InGaZnO4 in the amorphous state, O atom (bonded to 1 In, 1 Ga and 1 Zn; to 1 In, 1 Ga and 2 Zn without the defect; 2.98 Å from the defect) at an O vacancy (charge +2; the missing O was bonded to 1 In, 1 Ga and 1 Zn; nearest metals In at 2.1 Å, Zn at 2.2 Å, Ga at 2.4 Å, Zn at 2.9 Å and Zn at 3.0 Å) | LAK on r²SCAN geometries (remark: such values missed their lab check; a learned potential made the glass) | ¹⁷O QCC (C_Q) 4.84 MHz
amorphous In-Ga-Zn oxide (In:Ga:Zn = 3:2:1), O atom (bonded to 2 In and 1 Ga; 3.23 Å from the defect) at an O vacancy (charge +2; the missing O was bonded to 2 In and 1 Ga; nearest metals In at 2.0 Å, In at 2.4 Å, Ga at 2.6 Å, Ga at 3.0 Å and Ga at 3.4 Å) | r2SCAN (remark: such values missed their lab check; a learned potential made the glass) | ¹⁷O QCC (C_Q) 4.58 MHz | EFG asymmetry parameter η 0.63
Ga2O3 in the amorphous state, O atom (bonded to 3 Ga at 1.84 to 1.91 Å), quenched sample no. 3, free of defects | LAK on r²SCAN geometries (remark: such values missed their lab check; a learned potential made the glass) | ¹⁷O QCC (C_Q) 6.24 MHz
amorphous In-Ga-Zn oxide (In:Ga:Zn = 5:1:3), O atom (bonded to 2 In and 1 Zn; to 1 In and 2 Zn without the defect; 2.85 Å from the defect) at interstitial H (charge -1; as a hydroxyl; nearest metals Zn at 2.4 Å, In at 2.6 Å, Zn at 2.6 Å, In at 2.7 Å and Zn at 2.9 Å) | LAK on r²SCAN geometries (remark: such values missed their lab check; a learned potential made the glass; it may ionize in a larger cell; metals trap two of the electrons, and in HSE06 such forms are almost never as stable as charge +1; includes a lasting rearrangement of the glass) | ¹⁷O QCC (C_Q) -3.68 MHz
amorphous In-Ga-Zn oxide (In:Ga:Zn = 4:1:1), O atom (bonded to 2 In and 1 Ga; 3.56 Å from the defect) at an O vacancy holding one H (charge +1; as H on metal; the missing O was bonded to 2 In and 1 Ga; nearest metals In at 2.0 Å, In at 2.2 Å, Ga at 2.9 Å, In at 3.3 Å and In at 3.9 Å) | HSE06 on r²SCAN geometries (remark: such values missed their lab check; a learned potential made the glass; includes a lasting rearrangement of the glass) | ¹⁷O QCC (C_Q) 4.95 MHz
amorphous InGaZnO_x (In/Ga/Zn molar ratio 1/1/2), O atom (bonded to 1 In, 1 Ga and 2 Zn at 1.91 to 2.43 Å), quenched sample no. 3, free of defects | r2SCAN (remark: such values missed their lab check; a learned potential made the glass) | ¹⁷O QCC (C_Q) 3.58 MHz | EFG asymmetry parameter η 0.21
amorphous InGaZnO_x (In/Ga/Zn molar ratio 1/1/4), O atom (bonded to 1 In, 1 Ga and 1 Zn; 2.38 Å from the defect) at an O vacancy (charge 0; the missing O was bonded to 1 In, 1 Ga and 1 Zn; nearest metals Ga at 1.4 Å, Zn at 1.5 Å, In at 2.8 Å, Ga at 3.3 Å and Zn at 3.5 Å) | HSE06 on r²SCAN geometries (remark: such values missed their lab check; a learned potential made the glass) | ¹⁷O QCC (C_Q) 3.79 MHz
amorphous In-Ga-Zn oxide (In:Ga:Zn = 2:1:1), O atom (bonded to 3 In; 2.94 Å from the defect) at an O vacancy holding two H (charge +2; as one H on metal and a hydroxyl; the missing O was bonded to 3 In; nearest metals In at 1.9 Å, In at 2.1 Å, In at 2.3 Å, In at 3.1 Å and Ga at 3.3 Å) | HSE06 on r²SCAN geometries (remark: such values missed their lab check; a learned potential made the glass) | ¹⁷O QCC (C_Q) 5.64 MHz